Simulation summary

hybrid DFT (HSE06) run on Nb2Co3Sn, (10-10) film, about 9 Å thick (on the ordered crystal's own axes) finished: theoretical band gap = 0.00 eV
OFR2 run on CSn3 (space group Pmmn) finished: density of states within about 0.4 eV of the Fermi level = 0.364 states/eV per atom